| Compound | Symmetry | Method | Result |
|---|---|---|---|
| Cs₂RbKF₄ | P2/m | DFT-PBEsol | Voigt–Reuss–Hill shear modulus 12.99 GPa; VRH Young's modulus 33.66 GPa; Poisson's ratio (Voigt–Reuss–Hill average) 0.295; longitudinal sound velocity vl (polycrystalline) 3.281 km s⁻¹; transverse acoustic velocity vT in polycrystalline form 1.768 km s⁻¹ |
| Cd₄SbAsI₂ | I4̄ | DFT-HSE06 | highest Γ-point phonon frequency of the simulation cell 231.6 cm-1; mixing enthalpy with respect to I4̄2d Cd₂AsI and I4̄2d Cd₂SbI 1.605 meV per atom |
| Cs₂SnHgBr₆ | R3̄ | DFT-r2SCAN | directional harmonic mean hole mass ⟨1/mh*⟩⁻¹ 0.446 m0 |
| In₄BSb₅ | Imm2 | DFT-PBEsol | E_f 0.1 eV atom⁻¹ |